DFT results

At the ωB97M-V//r²SCAN+rVV10 level, the reaction O-SiHCl2* + H2O → O-SiHCl(OH)* + HCl (co-reactant's ligand exchange; following O-H* + SiHCl3 → O-SiHCl2* + HCl; the grafted Si is bonded to one O of the surface) on a-SiO₂ with 4.1 OH/nm² (1.45 nm² surface cell) (remark: r2SCAN+rVV10 missed its lab check on barriers; one patch of a glass that a learned potential made) shows an activation barrier (largest rise from a minimum to a saddle) of 0.68 eV, a transition-state energy (relative to the separated reactants) of 0.16 eV and a reverse barrier (largest rise from a minimum to a saddle) of 0.72 eV.